r2SCAN run on monoclinic Sr4SSe3 (P2/c), (010)-oriented surface, t_film = 8.7 Å finished: surface energy per unit area = 0.8 J/m^2
PBEsol run on monoclinic MnCoPt2Ni2 (P2/m), (001)-oriented surface, t_film = 19.0 Å finished: surface energy per unit area = 1.7 J/m^2
r2SCAN run on MgPtPd4 (Cmmm), (100) surface, 7.8 Å film finished: surface energy per unit area = 1.7 J/m^2
r2SCAN+D3(BJ)-ATM run on tetragonal MgAg2TiS4 (I-4), (100)-oriented surface, t_film = 11.3 Å (remark: doubtful: it includes the strain energy of another functional's geometry) finished: surface energy per unit area = 0.7 J/m^2
r2SCAN run on monoclinic Nb2NiGe2 (C2/m), (100)-oriented surface, t_film = 12.8 Å finished: surface energy per unit area = 1.9 J/m^2
PBEsol run on tetragonal Zr2TiGa2 (P4/mbm), (101)-oriented surface, t_film = 6.6 Å finished: surface energy per unit area = 2.1 J/m^2
PET-OMat-S (machine-learned potential) run on tetragonal Ta8Co (I4/mmm), (110)-oriented surface, t_film = 20.3 Å finished: surface energy per unit area = 2.4 J/m^2
HSE06 run on monoclinic Sc2CrF8 (C2/m), (110)-oriented surface, t_film = 15.3 Å finished: surface energy per unit area = 0.6 J/m^2